First-principles data

PBE run on (1 1 0)-oriented CsCl-type HfCo surface, 8.9 Å slab (remark: doubtful) finished: net magnetic moment = 0.11 μB per atom
AM05 run on chromium titanium sulfide (Cr₂TiS₄) (space group C2/m), (0 0 1) surface plane, 5.3 Å slab finished: net magnetic moment = 0.46 μB per atom
PBEsol run on manganese zinc sulfide (Mn₂ZnS₃) (space group Immm), (0 0 1) surface plane, 21.4 Å slab (remark: not the ground state) finished: net magnetic moment = 1.44 μB per atom
PBEsol run on (1 1 1)-oriented L12 Fe₃Ni surface, 8.0 Å slab (remark: doubtful) finished: net magnetic moment = 2.14 μB per atom